| Formula | Space group | Case | Functional | Minimum optical phonon frequency ω$_{min}$ at the Γ point (imaginary modes negative) [cm⁻¹] | ε$_{∞}$ (isotropic average) | Direction-averaged n(0) |
|---|---|---|---|---|---|---|
| CaMg$_{2}$Sb$_{2}$ | P$\bar{3}$m1, No. 164 | -1.2% [1$\bar{1}$00] uniaxial strain | GGA-PBE | 75.25 | 10.66 | 3.265 |